DFT results

Formula	Symmetry	System	Theory	Result
K2H2AlOF5	Cmcm, no. 63	Co_Al defect, 1 in 4	SCAN+rVV10	calculated occupied-unoccupied gap 1.309 eV
Li9BiSb2	Immm	-	r2SCAN	formation energy -0.70 eV/atom